Computed values

Tl2ZrCl4IBr [Cm], +3% biaxial strain in the (001) plane by HSE → calculated smallest direct gap 3.655 eV
TaNbW2C2 [Pm] by GGA-PBEsol → longitudinal speed of sound in a polycrystal 6.000 km/s, transverse speed of sound in a polycrystal 3.413 km/s, elastic Debye temperature 480.9 K
Ta$_{2}$TiVN$_{4}$ [P4mm, No. 99] by GGA-PBEsol → calculated band gap 0.00 eV
CaInAlCl$_{5}$F [P1, No. 1] by HSE → hole mass (harmonic mean over directions) 1.009 m_e, energy of mixing from CaInAlF6 and CaInAlCl6 in the P312 structure -6.302 meV/atom